transition-state theory on optB88-vdW//r2SCAN+rVV10 run on a-SiO2 slab with 4.1 surface OH per nm², reaction O-H* + RuO4 → O-RuO3(OH)* at a full inhibitor layer of butanoic acid (bound by nPrCOOH + OH* → C4H7O2* + H2O; 3.4 per nm²), less one molecule per cell,, 1.45 nm² supercell, gas pressure 10 Pa (remark: not checked against measurements; one patch of a glass that a learned potential made; the slab has a lower form; with estimated vibrations) finished: log10[k(250 °C)/s⁻¹] for the adsorbed precursor state reacting = 0.9